Computed values

In2SnTe (I-42d) | r²SCAN | bulk modulus K: 36 GPa
NiAl2O4 (Imma) | r2SCAN+U | bulk modulus K: 208 GPa
LiGe (R-3m) | r²SCAN | bulk modulus K: 42 GPa
SrCaFe3RuSi4 (P4/nmm) | GGA-PBEsol | bulk modulus K: 97 GPa
ThSb (Pm-3m) | r²SCAN | bulk modulus K: 83 GPa [experiment: bulk modulus 99 GPa (8-coordinate, high-pressure phase)]
Fe2Co12P7 (P-6) | r²SCAN | bulk modulus K: 219 GPa
wurtzite BeO (P63mc) | r²SCAN | bulk modulus K: 225 GPa [experiment: bulk modulus 210 GPa (bromellite)]
TaW (Fd-3m) | r²SCAN | bulk modulus K: 259 GPa